DFT results

PbBiO(AsO4) [C2/m]
functional: a symmetry test for polarity (on r2SCAN's structure)
ideal switching field: 0 MV/cm

CsBiO2 [C2/c]
functional: a symmetry test for polarity (on r2SCAN's structure)
ideal switching field: 0 MV/cm